Computed values

OFR2 predicts that Co8Fe4Si3Ge [#221] has a density of states within about 0.4 eV of the Fermi level of 0.871 states/eV per atom, a spin polarisation near the Fermi level of -59.11 % and a largest spin moment on one atom of 2.899 μB.

r²SCAN gives Cl_S (site 3 of 5) in a sheet of Hf2Zr2S5Te3 (1 in 15) a density of states within about 0.4 eV of the Fermi level of 0.212 states/eV per atom.

r²SCAN predicts that Ni substituting for Fe in NbFeRh6 [P4/mmm] (1 in 4) has a density of states within about 0.4 eV of the Fermi level of 0.834 states/eV per atom, a spin polarisation near the Fermi level of -3.66 %, a net spin moment of the cell of 13.79 μB and a largest spin moment on one atom of 3.452 μB.

HSE06 predicts that W_Hf in ScHfPd4Ga2 [#187] (1 in 4) has a density of states within about 0.4 eV of the Fermi level of 0.438 states/eV per atom.

HSE06 predicts that In_Ru (site 1 of 2) in 9R-BaRuO3 (1 in 6) has a density of states within about 0.4 eV of the Fermi level of 0.321 states/eV per atom.

r2SCAN+D3(BJ) gives Bi_Hf in HfTe [#129] (1 in 16) a density of states within about 0.4 eV of the Fermi level of 0.504 states/eV per atom.

r2SCAN+SOC gives Ta_Zr (site 2 of 5) in Hf3Zr5N8 [#156] (20% Ta) a density of states within about 0.4 eV of the Fermi level of 0.257 states/eV per atom.

LDA predicts that Ta3B2 [#127] has a density of states within about 0.4 eV of the Fermi level of 0.288 states/eV per atom.

PBEsol predicts that Li substituting for Pd (5-fold site) in LaPd2Al4Si [P4/nmm] (1 in 8) has a density of states within about 0.4 eV of the Fermi level of 0.358 states/eV per atom.

LAK predicts that Zn_Pd (site 2 of 5) in NbPd12Al3 [#123] (8.33% Zn) has a density of states within about 0.4 eV of the Fermi level of 0.232 states/eV per atom.

mBEEF gives Mo3VS3Te5 [#1] a density of states within about 0.4 eV of the Fermi level of 0.307 states/eV per atom.

HSE06 gives Sr2RuGa [R3m] a density of states within about 0.4 eV of the Fermi level of 0.582 states/eV per atom, a shear modulus (Hill average) of 9.42 GPa, a Young's modulus (Hill average) of 25.25 GPa, an elastic constant C11 of 72.96 GPa, an elastic constant C12 of 39.53 GPa and an elastic constant C13 of 7.92 GPa.

r2SCAN+SOC gives neutral Va_Ge (site 3 of 4) in CaGe2 [#164] (36-atom cell) a density of states within about 0.4 eV of the Fermi level of 0.181 states/eV per atom.

MS-PBEl gives Sn_Al (site 2 of 3) in Y2AgAl8 [#65] (1 in 24) a density of states within about 0.4 eV of the Fermi level of 0.372 states/eV per atom.

HSE06 predicts that Mn_Mg (7-fold site) in Mg4PdZn2 [#166] (1 in 16) has a density of states within about 0.4 eV of the Fermi level of 0.291 states/eV per atom, a spin polarisation near the Fermi level of -3.36 %, a net spin moment of the cell of 4.552 μB and a largest spin moment on one atom of 4.505 μB.

HSE06 predicts that neutral Pt_Au in Ca2PtAu [#38] (24-atom cell) has a density of states within about 0.4 eV of the Fermi level of 0.304 states/eV per atom.

AM05 gives In6AlP3As4 [Cm] a density of states within about 0.4 eV of the Fermi level of 0.433 states/eV per atom.

r²SCAN predicts that Cu_Ru in hcp Ru (under +1.6% of biaxial strain in the (0001) plane, 6.25% Cu) has a density of states within about 0.4 eV of the Fermi level of 0.924 states/eV per atom.

r2SCAN+rVV10 predicts that neutral Va_Sr (site 1 of 2) in Sr2NiGe [#160] (28-atom cell) has a density of states within about 0.4 eV of the Fermi level of 0.835 states/eV per atom.

BLYP predicts that Cu2SiTe3 [#8] has a density of states within about 0.4 eV of the Fermi level of 0.271 states/eV per atom.

LDA predicts that La3RhAl3Ge2 [#157] has a density of states within about 0.4 eV of the Fermi level of 0.461 states/eV per atom.

PBEsol predicts that neutral Mg_Pt (site 3 of 5) in Mg3Pt12Ag [#123] (32-atom cell) has a density of states within about 0.4 eV of the Fermi level of 0.732 states/eV per atom.

HSE06 gives W2MoSiC4 [P3m1] a density of states within about 0.4 eV of the Fermi level of 0.371 states/eV per atom.

r²SCAN predicts that a neutral Hf-on-Nb antisite (site 1 of 3) in HfNb3WC5 [R3m] (40-atom cell) has a density of states within about 0.4 eV of the Fermi level of 0.305 states/eV per atom.